Simulation summary

formula, symmetry, system, functional, remark, result
Ta, P4_2/mnm, "C interstitial defect, in 1 bar CH4 + 1 bar H2, provided no compound precipitates", PBEsol on rescaled r2SCAN geometries, "the same calculation in r2SCAN missed its lab check on heats of solution; beyond the dilute limit, so only a formal value", log10 of the solubility in C atoms per host atom (100 °C) 2.4; log10 of the solubility in C atoms per host atom (400 °C) 3.5; log10 of the solubility in C atoms per host atom (800 °C) 4.2
Ta2N, P-31m, "C interstitial defect, C_N plus the kicked-out N atom, p_CH4 = p_H2 = 1 bar, competing compounds not considered", RPBE on rescaled r2SCAN geometries, "not checked against measurements; the lowest interstitial has a host atom off its site, which may take a high barrier to reach; in the undisturbed crystal it would dissolve less, bind to vacancies more strongly and perhaps move faster; beyond the dilute limit, so only a formal value", log10 of the solubility in C atoms per host atom (400 °C) -1.0; log10 of the solubility in C atoms per host atom (800 °C) 1.6
TaB2, P6/mmm, "interstitial C, under 1 bar each of CH4 and H2, if no compound forms", PBEsol on rescaled r2SCAN geometries, "not checked against measurements; the real crystal is probably full of vacancies, unlike this ideal one", log10 of the solubility in C atoms per host atom (100 °C) -84.7; log10 of the solubility in C atoms per host atom (400 °C) -44.6; log10 of the solubility in C atoms per host atom (800 °C) -25.8
TiN, Fm-3m, "C interstitial defect, C_N plus the kicked-out N atom, p_CH4 = p_H2 = 1 bar, competing compounds not considered", r2SCAN meta-GGA, not checked against measurements, log10 of the solubility in C atoms per host atom (100 °C) -83.1; log10 of the solubility in C atoms per host atom (400 °C) -43.5; log10 of the solubility in C atoms per host atom (800 °C) -24.8